First-principles data

inward migration of S at the NbSi2(10-12) surface with Si termination, 1.0 S/nm², most stable surface site → most stable subsurface site within the top 2.15 Å
functional: rev-vdW-DF2
remark: not checked against measurements; a lower route may have been missed; rough, as the saddle is mainly a motion of other atoms; the saddle leads to a state with a displaced host atom
ΔE_ZPE (transition state minus initial state): -0.01 eV
attempt frequency at 300 °C: 4.2e+12 s⁻¹